{"formula": "AsGaIn2P2", "sg": "I-4m2", "case": "-1.5% biaxial strain in the (001) plane", "xc": "PET-MAD-S 1.6+D3(BJ) (machine-learned potential)", "V/N [Å³/atom]": 24}
{"formula": "CsRbTe", "sg": "F-43m", "xc": "DFT (LDA)", "E_form [eV atom⁻¹]": -1.0}
{"formula": "KPo2Rb3", "sg": "P-4m2", "xc": "r2SCAN+D3(BJ)-ATM", "average electron effective mass [m_0]": 0.27}
{"formula": "MoN2RuTi2", "sg": "Imm2", "xc": "TM", "electronic DOS in a window of about ±0.2 eV centered on the Fermi energy [states/eV per atom]": 0.379}
{"formula": "Al3BN4", "sg": "P-43m", "case": "at 3 GPa", "xc": "r2SCAN+D4", "wavenumber of the lowest-lying optical phonon at the Brillouin zone centre (negative if imaginary) [cm-1]": 352.3, "direction-averaged optical dielectric constant": 4.460, "direction-averaged n(0)": 2.112, "signed birefringence (nε − nω)": 0.000}
{"formula": "CsLaS2", "sg": "R-3m", "xc": "SevenNet-0+D3(BJ) (machine-learned potential)", "remark": "without LO-TO splitting", "highest Γ-point phonon frequency [cm-1]": 232}
{"formula": "Mn2V", "sg": "C2/m", "xc": "MS-B86bl", "remark": "doubtful", "electronic DOS in a window of about ±0.2 eV centered on the Fermi energy [states/eV per atom]": 0.668, "spin polarization near EF [%]": -24.57, "highest spin moment of any atom [μB]": 3.318}
{"formula": "Br6HgLaNa", "sg": "P312", "case": "at 1 GPa", "xc": "DFT-r2SCAN", "wavenumber of the lowest-lying optical phonon at the Brillouin zone centre (negative if imaginary) [cm-1]": 18.41}